- Ti$_4$ZnInO$_2$ (P-6m2), +1.2% biaxial strain in the (10-10) plane: r²SCAN+D3(BJ)-ATM+SOC density of states within about 0.2 eV of the Fermi energy 0.680 states/eV per atom, strain energy 3.412 meV/atom, average in-plane stress (tensile positive) 3.322 GPa